Computed values

According to r²SCAN+U, LiNiVO4 (space group P4_322) has a mass density of 4.36 g/cm3 and a decomposition energy ΔEd (compound minus competing phases) of -7 meV per atom. Measurements on LiNiVO4 (spinel, Fd-3m) find a density of 4.328 g/cm³ (X-ray density).